Calculated properties

According to PET-MAD-S 1.6 (machine-learned potential), HfPo (P6₃/mmc) (remark: without LO-TO splitting) has a top optical phonon of 133 cm⁻¹.
At the r2SCAN meta-GGA level, the Pu-Rh compound PuRh₂ (Fd-3m) (remark: doubtful; without LO-TO splitting) shows a top optical phonon of 270 cm⁻¹.
At the GFN1-xTB (tight binding) level, lead zinc selenide (Pb₃ZnSe₄) (R-3m) (remark: without LO-TO splitting) shows a top optical phonon of 189 cm⁻¹.
At the r2SCAN meta-GGA level, the Zr-Co compound ZrCo₂ (Fd-3m) (remark: doubtful: the cells may be in different spin or electronic states, so their differences needn't come from the stated change; without LO-TO splitting) shows a top optical phonon of 305 cm⁻¹.